gas-phase dissociative electron attachment e⁻ + PPhCl2 → PCl2 + Ph⁻ / ωB97M-V//ωB97X-D3(BJ) (remark: not checked against measurements) / thermochemical threshold at 0 K: 2.33 eV
gas-phase ion-pair formation e⁻ + Si(vinyl)Cl3 → SiCl3⁻ + C2H3⁺ + e⁻ / PBE0-D3(BJ)//ωB97X-D3(BJ) (remark: not checked against measurements) / thermochemical threshold at 0 K: 10.04 eV
fragmentation of an isolated LaCl3(OH2) molecule into LaCl3⁻ and H2O upon electron attachment / CCSD(T)//ωB97X-D3(BJ) (remark: not checked against measurements) / thermochemical threshold at 0 K: -0.50 eV
the gas-phase ion-pair formation e⁻ + IrO2Cl → IrO2⁺ + Cl⁻ + e⁻ / PBE0-D3(BJ)//ωB97X-D3(BJ) (remark: not checked against measurements) / thermochemical threshold at 0 K: 10.53 eV
gas-phase dissociative ionization e⁻ + InH2(NMe2) → InH(NMe2)⁺ + H + 2 e⁻ / ωB97M-V//ωB97X-D3(BJ) (remark: not checked against measurements) / thermochemical threshold at 0 K: 9.56 eV
dipolar dissociation (DD) channel e⁻ + BH(OH) → H⁻ + [B(OH)]⁺ + e⁻ (gas phase) / PBE0-D3(BJ)//ωB97X-D3(BJ) (remark: not checked against measurements) / thermochemical threshold at 0 K: 11.41 eV
electron attachment to an isolated TiCl2(NH2)2 molecule with dissociation into neutral TiCl2(NH2) and the NH2⁻ anion / r²SCAN-D4//ωB97X-D3(BJ) (remark: not checked against measurements) / thermochemical threshold at 0 K: 2.98 eV
the gas-phase dissociative ionization e⁻ + AlHEt2 → AlEt2⁺ + H + 2 e⁻ / ωB97M-V//ωB97X-D3(BJ) (remark: not checked against measurements) / thermochemical threshold at 0 K: 9.57 eV
gas-phase dissociative ionization e⁻ + SnMe3(GeH3) → SnMe3⁺ + GeH3 + 2 e⁻ / r²SCAN-D4//ωB97X-D3(BJ) (remark: not checked against measurements) / thermochemical threshold at 0 K: 9.04 eV
fragmentation of an isolated Co(CO)2(NO) molecule into Co(CO)(NO)⁻ and CO upon electron attachment / B2GP-PLYP-D3(BJ)//ωB97X-D3(BJ) (remark: not checked against measurements) / thermochemical threshold at 0 K: 0.10 eV
gas-phase dissociative ionization e⁻ + InH(NEtMe) → InH + NEtMe⁺ (rearranged) + 2 e⁻ / B2GP-PLYP-D3(BJ)//ωB97X-D3(BJ) (remark: not checked against measurements) / thermochemical threshold at 0 K: 6.29 eV
gas-phase ZnCl⁺ production via e⁻ + ZnCl(NSi2H6) → ZnCl⁺ + NSi2H6 + 2e⁻ / ωB97M-V//ωB97X-D3(BJ) (remark: not checked against measurements) / thermochemical threshold at 0 K: 12.73 eV
the gas-phase dissociative electron attachment e⁻ + MoHCl → MoCl⁻ + H / r²SCAN-D4//ωB97X-D3(BJ) (remark: not checked against measurements; a ground state's spin is unsure) / thermochemical threshold at 0 K: 1.26 eV
the gas-phase dissociative ionization e⁻ + GeMe3Br → GeMe2Br + CH3⁺ + 2 e⁻ / ωB97M-V//ωB97X-D3(BJ) (remark: not checked against measurements) / thermochemical threshold at 0 K: 13.11 eV
dissociative (e,2e) reaction of gas-phase GeFCl3 leading to neutral GeFCl2 and the Cl⁺ ion / PBE0-D3(BJ)//ωB97X-D3(BJ) (remark: not checked against measurements) / thermochemical threshold at 0 K: 16.76 eV
fragmentation of an isolated RuH2(PF3)4 molecule into RuH2(PF3)3⁻ and PF3 upon electron attachment / r²SCAN-D4//ωB97X-D3(BJ) (remark: not checked against measurements) / thermochemical threshold at 0 K: -0.37 eV
dissociation of an isolated NbF4(NCO) molecule into NbF3(NCO) and F⁻ upon capture of a free electron / PBE0-D3(BJ)//ωB97X-D3(BJ) (remark: not checked against measurements) / thermochemical threshold at 0 K: 1.85 eV
gas-phase IrF3⁺ production via e⁻ + IrF3(NH2) → IrF3⁺ + NH2 + 2e⁻ / ωB97M-V//ωB97X-D3(BJ) (remark: not checked against measurements; includes a large, rough spin-orbit shift; a ground state's spin is unsure) / thermochemical threshold at 0 K: 13.88 eV
gas-phase dissociative electron attachment e⁻ + IMe → C4H5N2 (SMILES C[N+]1=[C-][N]C=C1) + CH3⁻, parent molecule: 1,3-dimethylimidazol-2-ylidene / ωB97M-V//ωB97X-D3(BJ) (remark: not checked against measurements) / thermochemical threshold at 0 K: 3.27 eV
fragmentation of an isolated V(NH2)2 molecule into V(NH2)⁻ and NH2 upon electron attachment / ωB97M-V//ωB97X-D3(BJ) (remark: not checked against measurements) / thermochemical threshold at 0 K: 3.12 eV
dissociation of an isolated SnHI molecule into SnH and I⁻ upon capture of a free electron / ωB97M-V//ωB97X-D3(BJ) (remark: not checked against measurements) / thermochemical threshold at 0 K: -0.34 eV
gas-phase dissociative ionization e⁻ + GeMe3Br → GeMe2Br⁺ + CH3 + 2 e⁻ / r²SCAN-D4//ωB97X-D3(BJ) (remark: not checked against measurements) / thermochemical threshold at 0 K: 10.04 eV
gas-phase dissociative electron attachment e⁻ + NMe2Pr → CH3NCH2CH2CH3⁻ + CH3, parent molecule: N,N-dimethylpropylamine / PBE0-D3(BJ)//ωB97X-D3(BJ) (remark: not checked against measurements) / thermochemical threshold at 0 K: 2.59 eV
the gas-phase ion-pair formation e⁻ + Co(CO)(NO)(NCMe) → Co(CO)(NCMe)⁺ + NO⁻ + e⁻, NCMe: acetonitrile / ωB97M-V//ωB97X-D3(BJ) (remark: not checked against measurements; spin-contaminated) / thermochemical threshold at 0 K: 6.85 eV